Formula & Case & Theory & Remark & Result \\
\hline
hydroxylated α-Al$_2$O$_3$(0001) surface with 15.3 bridging OH groups per nm² & surface Al atom (bonded to 6 O, and to Al of the adsorbate; 3.1 Å below the adsorbate-free surface's top heavy atom) beside the adsorbed product of the step O-H* + (O)2AlCl* → (O)3Al* + HCl (earlier: AlCl3 monomer binds at O-H and loses Cl as HCl, then the grafted group loses Cl as HCl to another O-H), adsorbed at an areal density of 0.73/nm² & r²SCAN on r²SCAN+rVV10 geometries & the product may have lower forms & Al Bader charge (ground state) 2.51 e; atoms-in-molecules (AIM) charge on Al with the core vacancy present and its charge counted 2.96 e \\
F/AlN(0001) at θ = 0.75 F per surface Al & surface Al atom (bonded to 3 N and F; 1.8 Å below the adsorbate-free surface's top heavy atom; Al-N 1.86 to 1.92 Å, Al-F 1.92 Å; one of 2 alike) beside reacted HCl (split into Cl (on Al) and H (on F)), adsorbed at an areal density of 1.00/nm² & r²SCAN on r²SCAN+rVV10 geometries & the slab has an unscreened polarization field; other products may be lower & Al Bader charge (ground state) 2.42 e; atoms-in-molecules (AIM) charge on Al with the core vacancy present and its charge counted 2.68 e; highest minus lowest initial-state Al 2p3/2 core-level shift (CLS) among like atoms 0.14 eV \\